Calculated properties

* Co9Ga8Ge2 [R-3m, rhombohedral]: DFT (r2SCAN) largest atomic magnetic moment 0.82 μ_B, absolute spin polarisation at the Fermi level 25 %